Calculated properties

* RuCoAl12 [Amm2], neutral Al vacancy (next to 10 Al and 1 Ru), 28-atom cell, from the pure elements: PBE formation energy E_f 0.11 eV
* IrCo2 [Immm], neutral Ir-site vacancy, (010) biaxial strain ε = +4.5%, 24-atom cell, Co-rich limit: r²SCAN (remark: doubtful: it includes the strain energy of another functional's geometry) formation energy E_f 1.87 eV
* zinc-blende GaP [F-43m], neutral Ga vacancy, 32-atom cell, P-rich: revPBE (remark: doubtful: it includes the strain energy of another functional's geometry) formation energy E_f 3.33 eV
* rock-salt ZrN, neutral H interstitial, 32-atom host supercell, Zr-rich regime: PBE (remark: doubtful: it includes the strain energy of another functional's geometry) formation energy E_f 1.57 eV
* Li4Sr [P63/mmc], neutral Li-site vacancy (next to 12 Li), 30-atom host supercell, Li-rich regime: PBE formation energy E_f 0.34 eV
* Ge5Si3 [P3m1], neutral Ge-site vacancy (site 1 of 5), 32-atom host supercell, Si-rich regime: MACE-MPA-0 (machine-learned potential) formation energy E_f 2.20 eV
* SnPb2Ge3 [I-4m2], neutral Ge antisite on the Sn site, 30-atom host supercell, chemical potentials taken from the elemental phases: MACE-MPA-0 (machine-learned potential) formation energy E_f 0.10 eV
* Cs3RbF4 [Pm-3m], neutral F vacancy (next to 4 Cs and 2 Rb), 32-atom cell, from the pure elements: r2SCAN+D3(BJ) formation energy E_f 6.33 eV
* zinc-blende GaN [F-43m], neutral Li interstitial, 32-atom cell, N-rich: PBE+D3(BJ) (remark: doubtful: it includes the strain energy of another functional's geometry) formation energy E_f 1.76 eV
* chalcopyrite LiInTe2, neutral Te antisite on the In site, 32-atom host supercell, chemical potentials taken from the elemental phases: r2SCAN+D3(BJ)-ATM (remark: doubtful: it includes the strain energy of another functional's geometry) formation energy E_f 3.00 eV
* SnPb3Se4 [Pm-3m], neutral Pb vacancy, 32-atom cell, from the pure elements: PBEsol formation energy E_f 2.04 eV
* InLiO [P4/mmm], neutral In antisite on the Li site, 24-atom host supercell, chemical potentials taken from the elemental phases: SevenNet-l3i5 (machine-learned potential) formation energy E_f 1.32 eV